NbHfB2 [Amm2]
functional: SCAN
density of states within about 0.2 eV of the Fermi energy: 0.327 states/eV per atom
Fermi velocity averaged over the Fermi surface: 5.472 10⁵ m/s

Ga2 S1 Sn4 [C2/m, no. 12]
functional: r2SCAN
density of states within about 0.2 eV of the Fermi energy: 0.431 states/eV per atom

C1 Hf1 Ti1 [P4/nmm, no. 129]
functional: r2SCAN
density of states within about 0.2 eV of the Fermi energy: 0.526 states/eV per atom

Ga4As3N [Pm-3m]
functional: LDA
remark: doubtful
density of states within about 0.2 eV of the Fermi energy: 0.500 states/eV per atom